Formula  Functional  Shortest C–Ir bond length between adsorbate and surface [Å]  Maximum C-H bond length within the adsorbate [Å]  Internal C-C bond length of the adsorbate [Å]
CH2CHCH2 on Ir(211)  rev-vdW-DF2  2.11  1.10  1.45